DFT results

We ran HSE06 on a water molecule taken up intact or as two OH groups by a loosely packed amorphous InGaZnO4 network of density 5.24 g/cm³ (at a site beside a void where it rests at charge 0 as two hydroxyls, with O bonded to Zn at 2.10 Å, Zn at 2.25 Å, In at 2.26 Å, and O bonded to Ga at 1.93 Å, Zn at 1.95 Å, Fermi level at the conduction band minimum, against water vapour) (remark: a learned potential made the glass; not checked against measurements, and a related check on crystals missed; without dispersion; one site in one model) and found that its defect formation energy E^f[X^q] for q = 0 is -0.82 eV.

We ran optB88-vdW//rev-vdW-DF2 on SiH3SiH2/Mo(321) (remark: the same calculation in rev-vdW-DF2 missed its lab check; an adsorbate has partly split; some starts fell apart, so it may be short-lived) and found that its ΔE_form (ref. SiH4(g) and H2(g)) is -3.03 eV.

When CC(C)O adsorbed on Ru(10-15) is calculated with rev-vdW-DF2 (remark: this method missed its lab check), the ΔEf (vs. CH4(g), H2O(g), H2(g)) is 3.73 eV.